Computed values

Ta<sub>2</sub>ScLuO<sub>8</sub> in P2, no. 3, -1% [001] uniaxial strain; PBEsol; volume: 11.8 Å³/atom
ordered Zr<sub>0.5</sub>Hf<sub>0.5</sub>O<sub>2</sub> in P2/c, no. 13; PBEsol; calculated smallest direct gap: 4.233 eV
Cs2HfF6 in P-3m1; PBEsol; lattice constant a: 6.325 Å; lattice constant c: 4.992 Å; density: 5.360 g/cm³; mean distance to the nearest neighbour: 2.241 Å; vs measured: a = 6.39, c = 5 Å (hexagonal, powder, X-ray diffraction card)
TaAlBa<sub>2</sub>O<sub>6</sub> in Fm-3m, no. 225; r2SCAN; mean electron mass: 0.93 m_e